Calculated properties

r²SCAN+rVV10 predicts that K4Ti3S14 (C2/c) has a magnetic moment of 0.00 μB per atom.
DFT-r2SCAN predicts that Li2TiSiO5 (P4/nmm) has a bulk modulus B of 114 GPa.
r²SCAN+rVV10 gives the (100) surface plane of Li3Sb(OH)6Cl2 (C2) a surface energy of 0.30 J m⁻².
DFT-r2SCAN gives ZnBeTe2 (Pmn2_1) a calculated density of 5.35 g cm⁻³, a decomposition energy ΔEd (compound minus competing phases) of 27 meV per atom and a cohesive energy of 2.94 eV/atom.
DFT-r2SCAN predicts that SrCdB2O5 (P2_1/c) has a magnetic moment of 0.00 μB per atom.
DFT-r2SCAN gives ScFe2Ge (I4/mmm) a shear modulus μ of 42 GPa and an elastic modulus (E) of 112 GPa.
DFT-HSE06 predicts that Ti13W2O32 (C2) has a theoretical band gap with SOC of 2.43 eV.
DFT-r2SCAN gives the (120) surface plane of Hf3SnO8 (Pmmm) a surface energy of 1.49 J m⁻².